Calculated properties

monoclinic lithium yttrium chloride LiYCl4 in C2/m, +2% axial strain in the [010] direction by PET-OMat-S+D3(BJ) (machine-learned potential) → total energy per atom referenced to zero strain 1.510 meV/atom, applied uniaxial stress (σ > 0 for tension) 1.004 GPa
gahnite (Al2ZnO4), under uniaxial strain of -2.25% in the [110] direction, other dimensions fixed by WC → total energy per atom referenced to zero strain 5.453 meV/atom, applied uniaxial stress (σ > 0 for tension) -8.188 GPa
InAl2P3 in I-4m2, +3% uniaxial strain along [001], other dimensions held by DFT (LDA) → total energy per atom referenced to zero strain 7.004 meV/atom, applied uniaxial stress (σ > 0 for tension) 3.403 GPa
ScVO4 in P2/c, -2.4% uniaxial strain along [010] by DFT-r2SCAN → total energy per atom referenced to zero strain 2.585 meV/atom, applied uniaxial stress (σ > 0 for tension) -3.428 GPa
tetragonal magnesium silver gallium telluride Mg2AgGaTe4 in I-42m, +3% axial strain in the [001] direction by DFT-PBEsol → total energy per atom referenced to zero strain 2.297 meV/atom, applied uniaxial stress (σ > 0 for tension) 0.812 GPa
hexagonal perovskite NiBaO3, (10-10) biaxial strain, ε = +0.75% by r2SCAN+rVV10 → total energy per atom referenced to zero strain 1.074 meV/atom, mean biaxial stress (tension positive) 1.743 GPa
trigonal Sr3SSe2 in P-3m1, +1% axial strain in the [1-100] direction by LAK → total energy per atom referenced to zero strain 0.576 meV/atom, applied uniaxial stress (σ > 0 for tension) 0.715 GPa
trigonal GeSb4Se7 in P-3m1, +3% shear deformation between [1-100] and [0001] by rVV10 → total energy per atom referenced to zero strain 2.266 meV/atom, shearing stress 0.897 GPa
NaCl-type GaN, under uniaxial strain of +2% in the [001] direction, other dimensions fixed by PET-OMAD-S (machine-learned potential) → total energy per atom referenced to zero strain 3.976 meV/atom, applied uniaxial stress (σ > 0 for tension) 6.392 GPa
wurtzite CdTe in P63mc, -0.5% axial strain in the [0001] direction by bond-order (force field) → total energy per atom referenced to zero strain 0.135 meV/atom, applied uniaxial stress (σ > 0 for tension) -0.254 GPa
rhombohedral sodium lead cadmium chloride Na2PbCdCl6 in R3, +1% axial strain in the [1-100] direction by DFT-PBEsol → total energy per atom referenced to zero strain 0.182 meV/atom, applied uniaxial stress (σ > 0 for tension) 0.223 GPa
Cs3RbTe2 in P-4m2, +1.5% biaxial strain in the (001) plane, other dimensions held by DFT-r2SCAN → total energy per atom referenced to zero strain 2.015 meV/atom, mean biaxial stress (tension positive) 0.359 GPa
tetragonal PtS, -1.5% axial strain in the [100] direction by CHGNet 0.3.0 (machine-learned potential) → total energy per atom referenced to zero strain 0.220 meV/atom, applied uniaxial stress (σ > 0 for tension) -0.120 GPa
orthorhombic GeSi5 in Imm2, under uniaxial strain of +3% in the [001] direction, other dimensions fixed by DFT-r2SCAN → total energy per atom referenced to zero strain 9.110 meV/atom, applied uniaxial stress (σ > 0 for tension) 4.741 GPa
cubic BAs in F-43m, +1.12% shear deformation between [110] and [001] by PET-OMat-S (machine-learned potential) → total energy per atom referenced to zero strain 0.706 meV/atom, shearing stress 1.487 GPa
monoclinic potassium cadmium tin sulfide K2CdSnS4 in C2, under uniaxial strain of +1.6% in the [010] direction, other dimensions fixed by DFT-r2SCAN → total energy per atom referenced to zero strain 0.459 meV/atom, applied uniaxial stress (σ > 0 for tension) 0.318 GPa
tetragonal magnesium silver tin telluride MgAg2SnTe4 in I-4, +1.2% axial strain in the [100] direction by MACE-MPA-0 (machine-learned potential) → total energy per atom referenced to zero strain 0.260 meV/atom, applied uniaxial stress (σ > 0 for tension) 0.204 GPa
trigonal In4N3As in P3m1, -1.2% axial strain in the [0001] direction by SOGGA → total energy per atom referenced to zero strain 1.204 meV/atom, applied uniaxial stress (σ > 0 for tension) -1.699 GPa
trigonal S in P3221, under uniaxial strain of +1.5% in the [0001] direction, other dimensions fixed by rVV10 (remark: doubtful: it relaxed to a cell whose proportions differ from the given one's by over 8%) → total energy per atom referenced to zero strain 2.005 meV/atom, applied uniaxial stress (σ > 0 for tension) 1.855 GPa
trigonal beryllium zinc selenide BeZnSe2 in P3m1, under uniaxial strain of -4.5% in the [0001] direction, other dimensions fixed by DFT-r2SCAN → total energy per atom referenced to zero strain 21.99 meV/atom, applied uniaxial stress (σ > 0 for tension) -7.953 GPa
rock-salt SrO in Fm-3m, +2.25% uniaxial strain along [001] by mBEEF → total energy per atom referenced to zero strain 3.177 meV/atom, applied uniaxial stress (σ > 0 for tension) 2.821 GPa
Hf2S in P63/mmc, -0.75% biaxial strain in the (0001) plane by rSCAN → total energy per atom referenced to zero strain 2.148 meV/atom, mean biaxial stress (tension positive) -1.877 GPa
monoclinic sodium thallium indium bromide Na2TlInBr4 in P2/m, -1.5% axial strain in the [100] direction by N12 → total energy per atom referenced to zero strain 0.515 meV/atom, applied uniaxial stress (σ > 0 for tension) -0.247 GPa
MgAl2O4 spinel in Fd-3m, -1.5% uniaxial strain along [111] by PET-OMat-S (machine-learned potential) → total energy per atom referenced to zero strain 2.295 meV/atom, applied uniaxial stress (σ > 0 for tension) -5.054 GPa